DFT results

DFT (r2SCAN) run on S4 Si1 in P-4c2, #116 finished: theoretical least direct gap = 2.96 eV
HSEsol run on Cu1 La15 O24 in C2, #5 finished: theoretical least direct gap = 2.77 eV, theoretical band gap with spin-orbit coupling = 2.73 eV, density = 5.92 g/cm³, energy above competing phases = 64 meV/atom
hybrid DFT (HSE06) run on Bi1 Ca1 O6 Sr1 Ta1 in R3, #146 finished: theoretical least direct gap = 5.12 eV, theoretical band gap with spin-orbit coupling = 4.31 eV
hybrid DFT (HSE06) run on Al1 Cl4 In1 in P21/c, #14 finished: theoretical least direct gap = 5.00 eV, theoretical band gap with spin-orbit coupling = 4.94 eV
hybrid DFT (HSE06) run on Ge1 O6 Sn2 in Pbcn, #60 finished: theoretical least direct gap = 3.41 eV, theoretical band gap with spin-orbit coupling = 3.39 eV
hybrid DFT (HSE06) run on Ba3Si6O9N4 in P3 finished: theoretical least direct gap = 6.33 eV, theoretical band gap with spin-orbit coupling = 6.05 eV
r2SCAN0 run on Ba1 Br6 Ca2 in P-31m, #162 finished: theoretical least direct gap = 7.01 eV, density = 3.48 g/cm³, energy above competing phases = 23 meV/atom
hybrid DFT (HSE06) run on CaMg3S4 in Pmn21 finished: theoretical least direct gap = 4.33 eV, density = 2.05 g/cm³
DFT (r2SCAN) run on Ac1 H2 La1 N2 Na2 O2 in C2/m, #12 finished: theoretical least direct gap = 2.40 eV
DFT (r2SCAN) run on H6 Ir1 Sr1 Tl1 in F-43m, #216 finished: theoretical least direct gap = 1.86 eV
r2SCAN+rVV10 run on Cl1 Dy1 S1 in Pmmn, #59 (remark: 4f levels left out) finished: theoretical least direct gap = 3.16 eV
vdW-DF-cx run on SeO2 in Pna21 finished: theoretical least direct gap = 2.68 eV